PET-OMat-S (machine-learned potential) run on La4AuBr5 (C2/m) (remark: without LO-TO splitting) finished: ω_max(Γ) = 151 cm^-1
SevenNet-0 (machine-learned potential) run on Sn6S2SeTe3 (010) (C2/m, no. 12), 12.9 Å thick layer finished: E_surf = 0.2 J/m2
r²SCAN+SOC run on Ta2Ru (Cmcm), neutral Ta-on-Ru antisite, 36-atom cell finished: density of states within about 0.4 eV of the Fermi energy = 0.599 states/eV per atom
PBEsol+DMFT run on manganese rhodium phosphide MnRhP (P31m, no. 157) finished: maximum long-time d-shell magnetic moment in the paramagnetic phase = 3.093 μ_B, largest instantaneous d-electron local moment = 3.345 μ_B
HSE06 run on iridium rhodium phosphide IrRhP4 (Pc, no. 7) finished: V/N = 15 Å³ per atom
rVV10 run on 4H-AgI, free-standing 2D crystal, 4 monolayers (remark: doubtful) finished: E_vac − E_CBM = 4.5 eV
r²SCAN+D3(BJ) run on lanthanum fluoride LaF3 (P63/m, no. 176) finished: theoretical largest gap near EF = 7.366 eV, theoretical energy separation between the highest filled and lowest empty states = 7.366 eV; vs experiment: LaF3 (P-3c1): band gap 9.7 eV
HSE12s run on intermetallic Nb8Ir (I4/mmm, no. 139) finished: density of states within about 0.2 eV of the Fermi energy = 0.740 states/eV per atom
r2SCAN run on Cs2FeF6 (P-3m1), (11-20) surface, 9.1 Å film finished: valence band maximum below the vacuum level = 6.3 eV
PBEsol run on pyrite-type GeN2, Mg on the Ge site, x_Mg = 25% (remark: doubtful) finished: total spin magnetic moment of the cell = 0.428 μ_B, largest single-site spin moment (m_max) = 0.029 μ_B
HSE06 run on CoBiAsO5 (P-1, no. 2), neutral Li interstitial, 32-atom supercell (remark: doubtful) finished: theoretical largest gap near EF = 0.948 eV
PBEsol run on CdHgZn2Te2Se2 (Pm, no. 6) finished: bulk modulus B = 50 GPa
HSE06 run on intermetallic Ba2MgAu6Al, (11-20) thin film, approximately 10 Å thick, indexed in the unit cell of the ordered structure finished: theoretical energy gap = 0.0 eV
optB88-vdW run on intermetallic Ca2IrRh3 (R-3m, no. 166), neutral vacant Ir site, 24-atom supercell (remark: doubtful: the average over energy may be far from the value at the Fermi level itself, and can even change the other way) finished: density of states within about 0.4 eV of the Fermi energy = 1.006 states/eV per atom
rMS-RPBEl run on KB2SbO6 (R-3, no. 148), Mo on the Sb site, substituted fraction x = 1/4 finished: total spin magnetic moment of the cell = 0.999 μ_B, largest single-site spin moment (m_max) = 0.827 μ_B
PBEsol run on lanthanum nickel germanide LaNiGe2 (Cmcm, no. 63), (001) surface plane, 8.4 Å thick layer finished: E_surf = 1.2 J/m2
PBEsol run on barium copper arsenide BaCuAs (I41md, no. 109), (100) surface plane, 11.0 Å thick layer finished: work function = 3.0 eV
r2SCAN run on intermetallic CaAgAl6 (P4/mmm, no. 123), neutral vacant Al site (5-fold site), 32-atom supercell finished: density of states within about 0.4 eV of the Fermi energy = 0.259 states/eV per atom
MACE-MPA-0 (machine-learned potential) run on Nb3Cr3C (Fd-3m) finished: formation enthalpy = -0.2 eV per atom
PBEsol run on RuRh2Co2Al5 (Cm) finished: bulk modulus B = 207 GPa
PBEsol+DMFT run on Mn3B2 (P4/mbm) finished: maximum long-time d-shell magnetic moment in the paramagnetic phase = 1.385 μ_B, largest instantaneous d-electron local moment = 2.353 μ_B
HSE12 run on V2W (P63/mmc), (10-10) surface, 8.5 Å film finished: work function = 4.5 eV
PBEsol run on intermetallic RhIn2 (P-62m, no. 189) finished: elastic constant C33 = 112.8 GPa, elastic constant C44 = 56.38 GPa, Poisson's ratio (Voigt–Reuss–Hill average) = 0.359, longitudinal acoustic velocity (polycrystalline average) = 4.067 km s⁻¹, polycrystalline transverse sound velocity = 1.907 km s⁻¹, θD from the mean sound velocity = 240.6 K
HSE06 run on tantalum arsenide TaAs2 (C2/m, no. 12), Zr on the Ta site, x_Zr = 6.25% finished: theoretical energy separation between the highest filled and lowest empty states = 0.000 eV